Computed values

According to DFT-PBE, orthorhombic Ni₂GeSi in Pmn2₁, orthorhombic (+2.4% axial strain in the [001] direction) has a distance from germanium to the furthest atom in its first coordination sphere of 2.761 Å and an avg. transverse strain ε_T of -0.730 %. According to DFT-PBEsol, orthorhombic Ge₃Si₅ in Amm2, orthorhombic ((100) biaxial strain, ε = +2%) has a distance from germanium to the furthest atom in its first coordination sphere of 2.470 Å and a lattice strain Δd/d_0 of the (100) planes of -0.891 %.